Calculated properties

Within PET-OMat-S (machine-learned potential), monoclinic MnAu8Cu2 (#12) (remark: without LO-TO splitting) is found to have a highest phonon wavenumber at q = 0 (without LO–TO splitting) of 174 cm^-1.

Cd at the Ag position (5-fold site) in tetragonal La2Ag3InAl4 (#115) (site fraction 1/12) was studied in HSE03, where its density of electronic states g(E) within roughly 0.4 eV on either side of the Fermi level equals 0.388 states/eV per atom.

Neutral O in an interstitial position in L12 CrPd3 (#221) (supercell of 32 atoms, under chromium-rich conditions) was studied in DFT (PBEsol), where its defect formation enthalpy ΔH_f equals 0.1 eV.

monoclinic Ag3Sc2AlO6 (#12) was studied in DFT-LDA, where its CBM effective mass equals 0.57 m₀.